{"formula": "electron attachment to an isolated Rh(NH2)(OAc)2 molecule with dissociation into neutral Rh(NH2)(OAc) and the OAc⁻ anion", "xc": "ωB97M-V//ωB97X-D3(BJ)", "remark": "not checked against measurements", "thermodynamic energy threshold E_thr at 0 K [eV]": -0.09}
{"formula": "Mo (110), bare", "case": "reaction Mo(CO)6 → Mo(CO)5* + CO* at a full inhibitor layer of butanal (bound by butanal → C4H7O* + ½ H2; 5.9 per nm²), 1.54 nm² cell", "xc": "r²SCAN+rVV10", "remark": "not checked against measurements; from a constrained structure, not a true saddle", "transition-state level, with the zero of energy at the separated reactants [eV]": 4.35, "transition-state energy relative to the adsorbed state [eV]": 4.86, "ΔE‡ shift of the TS level by the inhibitor (inhibited − uninhibited, best site on each) [eV]": 9.67}
{"formula": "dissociative ionization channel e⁻ + Si(CF3)2 → Si(CF3)⁺ + CF3 + 2e⁻ (gas phase, rearranged cation)", "xc": "ωB97M-V//ωB97X-D3(BJ)", "remark": "not checked against measurements", "thermodynamic energy threshold E_thr at 0 K [eV]": 9.46}
{"formula": "Si2N2O", "sg": "Cmc21", "case": "C on N's site next to interstitial H, charge -1, spin 1/2, about C1 symmetry, nucleus: Si with 1 O at 1.64 Å, 2 N at 1.73 to 1.74 Å and 1 C at 1.78 Å, 2.44 Å from the atom with the most spin", "xc": "HSE06", "remark": "this charge is never the stable one; the isotropic part lacks core polarization", "isotropic part of the ²⁹Si hyperfine tensor [MHz]": -2.38, "anisotropic ²⁹Si hyperfine constant b (A∥ = a + 2b) [MHz]": -3.90}
{"formula": "gas-phase dissociative ionization e⁻ + AsH2Et → AsHEt + H⁺ + 2 e⁻", "xc": "B2GP-PLYP-D3(BJ)//ωB97X-D3(BJ)", "remark": "not checked against measurements", "thermodynamic energy threshold E_thr at 0 K [eV]": 16.60}
{"formula": "reaction Ru(EtCp)(dmpd)* → Ru(cyclo[C(CHCH3)CHCHCHCH])(dmpd)* + H* on Ru(0001) precovered with 0.6 dmpd per nm²", "case": "1.59 nm² cell, dmpd: 2,4-dimethylpentadienyl", "xc": "rev-vdW-DF2", "d_TS(C-H), breaking bond [Å]": 1.43, "modulus of the imaginary harmonic frequency of the transition structure on a rigid slab [cm-1]": 799, "net Bader charge of the adsorbate at the transition state [e]": -0.17, "ZPE correction to E_a,fwd [eV]": -0.16}
{"formula": "hydroxylated monoclinic ZrO2 (-111) surface with a bridging OH density of 4.5 nm⁻²", "case": "MoCl5 adsorbed on a full inhibitor layer of acetic acid (bound by AcOH + OH* → C2H3O2* + H2O; 4.5 per nm²), less one molecule per cell,, 1.33 nm² cell, gas at 10 Pa", "xc": "transition-state theory on rev-vdW-DF2//r²SCAN+rVV10", "remark": "not checked against measurements; with estimated vibrations", "log10(θ) at adsorption-desorption equilibrium for the intact molecule, 400 °C, reactions ignored": -8.4}
{"formula": "Hf(NMe2)4 adsorbed on bare rutile TiO2(110)", "case": "coverage 0.87 per nm², reacted: split into HfC6H18N3 (on O and Ti) and C2H6N (on Ti), 1 Hf-N bond opened", "xc": "RPBE-D3//r²SCAN+rVV10", "remark": "not checked against measurements; depends on the slab's thickness; other products may be lower", "reaction energy for chemisorption from the gas, with reaction at the surface (negative = exothermic) [eV]": -3.51}
{"formula": "4H-carborundum", "sg": "P63mc", "case": "B on the Si site neighboring a C monovacancy, on the hexagonal site of C and the quasi-cubic site of Si, net spin 1 μB at charge 0 and 0 μB at charge -1", "xc": "r²SCAN", "remark": "such barriers missed their lab check, and real ones can be far lower", "classical electron capture barrier at charge 0 from the configuration coordinate diagram [eV]": 0.00, "Marcus-theory energy barrier to electron capture, initial charge 0 [eV]": 0.01, "Marcus barrier for hole capture in charge state -1 [eV]": 2.10}
{"formula": "alpha-quartz silicon(IV) oxide", "sg": "P3221", "case": "Zr on the Si site neighboring an O monovacancy, charge +2", "xc": "r²SCAN", "Bader charge on a single O atom at 3.1 Å from the defect centre [e]": -1.61, "Bader charge on a single Si atom at 3.5 Å from the defect centre [e]": 3.23, "Bader charge on a single Si atom at 3.9 Å from the defect centre [e]": 3.21, "Bader charge on a single Si atom at 4.3 Å from the defect centre [e]": 3.23, "Bader charge on a single O atom at 4.6 Å from the defect centre [e]": -1.61, "Bader charge on a single Si atom at 4.6 Å from the defect centre [e]": 3.21}
{"formula": "the gas-phase reaction [TaCl5]2 → 2 TaCl5", "xc": "CCSD(T)//PBE0-D3(BJ)", "remark": "not checked against measurements", "dissociation enthalpy ΔH at 298 K [kJ mol⁻¹]": 67.8}
{"formula": "L10 PtCd", "xc": "RPBE", "remark": "not checked against measurements", "areal ballistic conductance for transport normal to the (001) plane [×10¹⁵ S/m²]": 0.736, "areal ballistic conductance for transport normal to the (100) plane [×10¹⁵ S/m²]": 0.626, "areal ballistic conductance for transport normal to the (110) plane [×10¹⁵ S/m²]": 0.568, "areal ballistic conductance for transport normal to the (101) plane [×10¹⁵ S/m²]": 0.638, "areal ballistic conductance for transport normal to the (111) plane [×10¹⁵ S/m²]": 0.611, "direction-averaged specific Sharvin conductance [×10¹⁵ S/m²]": 0.634}
{"formula": "the gas-phase reaction V(OiPr)4 → V(OiPr)3 + OiPr", "xc": "a collision-limit estimate on ωB97M-V//PBE0-D3(BJ)", "remark": "not checked against measurements", "upper limit of log10 k∞ (k∞ in s⁻¹) at 200 °C": -16.2, "upper limit of log10 k∞ (k∞ in s⁻¹) at 300 °C": -9.6, "upper limit of log10 k∞ (k∞ in s⁻¹) at 400 °C": -5.0}
{"formula": "gas-phase reaction VOCl3 → VCl3 + O", "xc": "a collision-limit estimate on r²SCAN-D4//PBE0-D3(BJ)", "remark": "not checked against measurements", "upper limit of log10 k∞ (k∞ in s⁻¹) at 200 °C": -47.2, "upper limit of log10 k∞ (k∞ in s⁻¹) at 300 °C": -35.8, "upper limit of log10 k∞ (k∞ in s⁻¹) at 400 °C": -27.8}
{"formula": "ordered Hf0.5Zr0.5O2", "sg": "Pc", "case": "Mn hopping between interstitial positions, an ordered alloy, path: the lowest for long-range travel along one line, charge +3", "xc": "HSE06", "remark": "a rival form or path lies close; the supercell may bias an open shell's anisotropy; not checked against measurements", "lowest principal value of the elastic dipole difference, saddle point minus orientation-averaged ground state (positive = expansive) [eV]": -18.8, "second-largest eigenvalue of the migration dipole tensor P_sad − ⟨P_gs⟩, ground state averaged over its orientations, positive sign for dilation [eV]": 0.4, "highest principal value of the activation elastic dipole tensor (saddle point minus orientation-averaged ground state, positive for expansion) [eV]": 30.3}
{"formula": "interstitial O at the asymmetric 35.4° grain boundary (1 -4 1)/(-11 -4 5) (Σ27) in bcc W", "case": "site ranked 12 of 88 from the most stable by a learned potential, 0.78 solute atoms per nm²", "xc": "r²SCAN + Landauer transport", "remark": "this method missed its lab check on pure metals' clean boundaries", "solute-induced increase in specific grain boundary resistance [fΩ m²]": -0.027, "resistance-area product [fΩ m²]": 1.43, "average probability that an electron coming from the (1 -4 1) grain is reflected [%]": 55.5, "average probability that an electron coming from the (-11 -4 5) grain is reflected [%]": 54.4, "Landauer conductance per unit area [×10¹⁵ S/m²]": 0.3856}